Calculated properties

- V4ReCu3As4 (space group I4mm): PET-MAD-S 1.6 (machine-learned potential) (remark: doubtful: the cell and its end members may not have kept one structure) energy of mixing from VCuAs and VReAs in the P4/nmm structure -18.28 meV/atom